DFT results

Formula  Symmetry  Functional  Remark  Result
thulium indium tin chloride (TmInSnCl<sub>6</sub>)  No. 149  HSE06  4f levels left out  theoretical VBM–CBM gap 4.1 eV
CaBeB2O5  P21/c  r2SCAN  -  Ca-site V<sub>zz</sub> -4.32 ×10²¹ V/m²; asymmetry parameter of the electric field gradient at Ca 0.31; magnitude of C<sub>Q</sub>(Ca) 4.26 MHz; max. NQR freq. (Ca) 0.905 MHz; Be-site V<sub>zz</sub> 0.184 ×10²¹ V/m²; asymmetry parameter of the electric field gradient at Be 0.77
barium bismuth tungsten oxide (Ba<sub>3</sub>Bi<sub>2</sub>WO<sub>9</sub>)  No. 165  r2SCAN  -  r2SCAN band gap without spin-orbit coupling 2.17 eV
Lu-Ag-Pb compound LuAgPb  No. 189  r2SCAN  -  Pb 6s PDOS per atom integrated over occupied states 1.5; occupied Pb 6s band center relative to the Fermi level -9.58 eV; Pb 6p PDOS per atom integrated over occupied states 3.3; occupied Pb 6p band center relative to the Fermi level -2.86 eV